{"compound": "Ti3Pd5", "space_group": "P4/mmm", "system": "at the r2SCAN equilibrium geometry", "method": "HSE06 + Boltzmann transport with a constant relaxation time", "remark": "the same calculation in r2SCAN missed its lab check on Hall coefficients for a constant mean free path; the lattice has imaginary phonons at 295 K in one or more functionals; the mean Hall coefficient's sign depends on the scattering that is assumed; so anisotropic that a polycrystal's value can lie far from the mean", "ordinary RH (B ∥ a, B → 0, 295 K) [×10⁻¹⁰ m³/C]": -3.81, "ordinary Hall resistivity per unit field ρH/B at 295 K for weak B along c (negative for electron-like conduction) [×10⁻¹⁰ m³/C]": 0.532, "orientationally averaged weak-field ordinary Hall coefficient at 295 K [×10⁻¹⁰ m³/C]": -2.36}
{"compound": "SrZn2", "space_group": "Imma", "system": "relaxed using the r2SCAN functional, a the shortest axis and b the longest", "method": "HSE06 + Boltzmann transport with a constant mean free path", "remark": "the same calculation in r2SCAN missed its lab check; a component's sign depends on the scattering that is assumed", "ordinary RH (B ∥ a, B → 0, 295 K) [×10⁻¹⁰ m³/C]": -2.63, "ordinary low-field Hall coefficient RH for B ∥ b at 295 K (negative for electrons) [×10⁻¹⁰ m³/C]": -0.058, "ordinary Hall resistivity per unit field ρH/B at 295 K for weak B along c (negative for electron-like conduction) [×10⁻¹⁰ m³/C]": 3.25, "orientationally averaged weak-field ordinary Hall coefficient at 295 K [×10⁻¹⁰ m³/C]": 0.188}
{"compound": "CaAuCd", "space_group": "Pnma", "system": "geometry optimized at the r²SCAN level, axis convention b < a < c", "method": "PBEsol + Boltzmann transport with a constant relaxation time", "remark": "the same calculation in r2SCAN missed its lab check on Hall coefficients for a constant mean free path; a component's sign depends on the scattering that is assumed", "ordinary RH (B ∥ a, B → 0, 295 K) [×10⁻¹⁰ m³/C]": 3.75, "ordinary low-field Hall coefficient RH for B ∥ b at 295 K (negative for electrons) [×10⁻¹⁰ m³/C]": -1.98, "ordinary Hall resistivity per unit field ρH/B at 295 K for weak B along c (negative for electron-like conduction) [×10⁻¹⁰ m³/C]": -0.183, "orientationally averaged weak-field ordinary Hall coefficient at 295 K [×10⁻¹⁰ m³/C]": 0.530}
{"compound": "Hg", "space_group": "R-3m", "system": "at the r2SCAN equilibrium geometry", "method": "r2SCAN + spin-orbit coupling + Boltzmann transport with a constant relaxation time", "remark": "the same calculation in r2SCAN missed its lab check on Hall coefficients for a constant mean free path; the lattice has imaginary phonons at 295 K in one or more functionals", "ordinary RH (B ∥ a, B → 0, 295 K) [×10⁻¹⁰ m³/C]": -0.797, "ordinary Hall resistivity per unit field ρH/B at 295 K for weak B along c (negative for electron-like conduction) [×10⁻¹⁰ m³/C]": -0.632, "orientationally averaged weak-field ordinary Hall coefficient at 295 K [×10⁻¹⁰ m³/C]": -0.742}
{"compound": "BaZn2Sn2", "space_group": "P4/nmm", "system": "at the r2SCAN equilibrium geometry", "method": "r2SCAN + Boltzmann transport with a constant mean free path", "remark": "this method missed its lab check; may not be converged; so anisotropic that a polycrystal's value can lie far from the mean", "ordinary RH (B ∥ a, B → 0, 295 K) [×10⁻¹⁰ m³/C]": 9.20, "ordinary Hall resistivity per unit field ρH/B at 295 K for weak B along c (negative for electron-like conduction) [×10⁻¹⁰ m³/C]": 2.40, "orientationally averaged weak-field ordinary Hall coefficient at 295 K [×10⁻¹⁰ m³/C]": 6.93}
{"compound": "V2Al5Ge5", "space_group": "Cmcm", "system": "relaxed using the r2SCAN functional, a the shortest axis and b the longest", "method": "LAK + Boltzmann transport with a constant mean free path", "remark": "the same calculation in r2SCAN missed its lab check; the mean Hall coefficient's sign depends on the scattering that is assumed", "ordinary RH (B ∥ a, B → 0, 295 K) [×10⁻¹⁰ m³/C]": 1.31, "ordinary low-field Hall coefficient RH for B ∥ b at 295 K (negative for electrons) [×10⁻¹⁰ m³/C]": -4.09, "ordinary Hall resistivity per unit field ρH/B at 295 K for weak B along c (negative for electron-like conduction) [×10⁻¹⁰ m³/C]": 1.83, "orientationally averaged weak-field ordinary Hall coefficient at 295 K [×10⁻¹⁰ m³/C]": -0.317}
{"compound": "fcc Ir", "space_group": "Fm-3m", "system": "at the r2SCAN equilibrium geometry", "method": "LAK + Boltzmann transport with a constant relaxation time", "remark": "the same calculation in r2SCAN missed its lab check on Hall coefficients for a constant mean free path; the mean Hall coefficient's sign depends on the scattering that is assumed", "ordinary Hall coefficient R0 in the weak-field limit at 295 K (negative for electron-like carriers) [×10⁻¹⁰ m³/C]": 0.341}
{"compound": "NbAu2", "space_group": "P6/mmm", "system": "r2SCAN structure", "method": "r2SCAN + Boltzmann transport with a constant mean free path", "remark": "this method missed its lab check; the lattice has imaginary phonons at 295 K in one or more functionals; a component's sign depends on the scattering that is assumed; so anisotropic that a polycrystal's value can lie far from the mean", "ordinary RH (B ∥ a, B → 0, 295 K) [×10⁻¹⁰ m³/C]": -0.552, "ordinary Hall resistivity per unit field ρH/B at 295 K for weak B along c (negative for electron-like conduction) [×10⁻¹⁰ m³/C]": 14.0, "orientationally averaged weak-field ordinary Hall coefficient at 295 K [×10⁻¹⁰ m³/C]": 4.32}